Simulation summary

* La2 O6 Pd1 Si1 (space group No. 62): r²SCAN volume 14.3 A^3/atom
* Ge1 Mn3 Sc2 (space group No. 40): r²SCAN density ρ 5.40 g/cm³, ΔE vs. competing phases 66 meV/atom, E_coh per atom 3.97 eV/atom, density of states at the Fermi level 0.64 per eV per atom
* Mn2VO4 (space group Cm): r2SCAN+U density ρ 4.76 g/cm³
* Fe2TiSi (space group Fm-3m), (110) surface, no spin: r²SCAN surface formation energy 3.03 J/m2
* Co3 Mn1 Si4 Sm2 (space group No. 115), j: 0.68, double counting: fixed, bands: r2scan, kelvin: 600: r2SCAN+DMFT at 600 K with J = 0.68 eV and a fixed double counting (remark: 4f levels left out) magnetic-ion share of the DMFT DOS at the gap edge where that share is smaller (0 if gapless or if a wide band sets the gap) 0.00 %
* Ca1 Mn1 P2 Zn1 (space group No. 11): r²SCAN heat of formation -0.92 eV/atom
* Ag1 B1 I4 (space group No. 63): r²SCAN shear modulus μ 7 GPa, elastic modulus 19 GPa
* Ti2WO6 (space group P2/m): r2SCAN+U maximum atomic magnetic moment μ_max 0.84 μ_B, J_s 0.00 T, energy of the lowest non-ferromagnetic order relative to the ferromagnetic state -120 meV per magnetic atom